{"compound": "Hf2ZrTaO8", "space_group": "C222", "method": "DFT (r2SCAN)", "calculated E_gap [eV]": 0.00}
{"compound": "GaAlO3", "space_group": "Cm", "system": "at 6 GPa", "method": "DFT (PBEsol)", "me* [m_0]": 0.32}
{"compound": "B3Ca4O10Sb", "space_group": "Cm", "method": "PBE+D3", "E_form [eV atom⁻¹]": -2.66}
{"compound": "Ga2InN3", "space_group": "Cmc2_1", "system": "uniaxial strain ε = -1% along [100]", "method": "GFN1-xTB (tight binding)", "cell volume per atom [Å³/atom]": 14.1}